Simulation summary

Mg2PtRhCu4 (I4/mmm)
functional: DFT-LDA
remark: doubtful: it includes the strain energy of another functional's geometry
energy of formation: -0.26 eV/atom

InB3N3As (P3m1)
functional: r²SCAN
energy of formation: -0.06 eV/atom

HfZrMoCu (F-43m)
functional: r²SCAN
energy of formation: -0.08 eV/atom

AgCu5Sn2 (Amm2)
functional: MACE-MPA-0 (machine-learned potential)
energy of formation: 0.04 eV/atom

BeSnPAs (Cc)
functional: HSE
energy of formation: -0.28 eV/atom

Y2Se2Te (Immm)
functional: r²SCAN
energy of formation: -2.04 eV/atom

NbV3Ni4 (I4mm)
functional: DFT-LDA
remark: doubtful: it includes the strain energy of another functional's geometry
energy of formation: -0.13 eV/atom

Ti6Zn2Al3In (I4mm)
functional: r²SCAN+SOC
remark: doubtful: it includes the strain energy of another functional's geometry
energy of formation: -0.34 eV/atom

SrScPt2Ga2 (P-3m1)
functional: optB88-vdW
energy of formation: -1.01 eV/atom

SrLa2F8 (C2/m)
functional: vdW-DF-cx
energy of formation: -4.26 eV/atom

Cu2ZnSnSeSTe2 (Cm)
functional: GGA-PBEsol
energy of formation: -0.27 eV/atom

Pt3Ni2Cd (P4/mmm)
functional: MS0
remark: doubtful
energy of formation: -0.20 eV/atom

TiGaB (P-6m2)
functional: r²SCAN
energy of formation: -0.34 eV/atom

Zr3S5Te (P3m1)
functional: SevenNet-0 (machine-learned potential)
remark: doubtful: it includes the strain energy of another functional's geometry
energy of formation: -1.39 eV/atom

CaAuAl4Ge2 (R-3m)
functional: GGA-PBEsol
energy of formation: -0.43 eV/atom

LaYO2H2 (P-4m2), 1 + 1 superlattice
functional: GGA-PBEsol
energy of formation: -2.31 eV/atom

Ta2NbW3 (Cmmm)
functional: HSE
energy of formation: -0.05 eV/atom

In4N2AsSb (Pmm2)
functional: PET-OMAD-S (machine-learned potential)
energy of formation: 0.16 eV/atom

Cd3SSe2 (Immm)
functional: BEEF-vdW
energy of formation: -0.51 eV/atom

VAgGa (P4/nmm)
functional: GGA-PBEsol
energy of formation: -0.14 eV/atom

In5SnBi2SbTe (P1)
functional: GGA-PBEsol
energy of formation: -0.03 eV/atom

CuAl2-type CuIn2 (I4/mcm)
functional: GGA-PBEsol
energy of formation: -0.01 eV/atom

MgZnSiO4 (Imma)
functional: GGA-PBEsol
energy of formation: -2.41 eV/atom

AuSn2Bi3 (Cc)
functional: GGA-PBEsol
energy of formation: 0.13 eV/atom

RbNaCdS2 (I-4m2)
functional: SevenNet-0+D3(BJ) (machine-learned potential)
energy of formation: -1.03 eV/atom

Cu3Al3SiSe8 (P-4)
functional: HSE
energy of formation: -0.75 eV/atom

BaZn2AgGa (I4mm)
functional: r²SCAN+D3(BJ)
energy of formation: -0.26 eV/atom

Ba3Mg2As4 (C2/m)
functional: DFT-LDA
remark: doubtful: it includes the strain energy of another functional's geometry
energy of formation: -1.01 eV/atom

LiBaAlBi2 (I-4m2)
functional: PET-OMat-S (machine-learned potential)
energy of formation: -0.50 eV/atom

Ta2NbC3 (Immm)
functional: rSCAN
remark: doubtful: it includes the strain energy of another functional's geometry
energy of formation: -0.71 eV/atom

TaNb2Se6H3 (Cm)
functional: rVV10
energy of formation: -0.70 eV/atom

BaAgAl6 (P4/mmm)
functional: PET-OMat-S (machine-learned potential)
energy of formation: -0.16 eV/atom